| Compound | Space group | Method | Remark | Result |
|---|---|---|---|---|
| NdZnSbO | P4/nmm, no. 129 | PBE | 4f levels left out | calculated band gap 0.19 eV |
| Rb2NaLiTe2 | Pccm, no. 49 | HSE06 | - | calculated smallest direct band-gap energy E_g,dir 3.02 eV |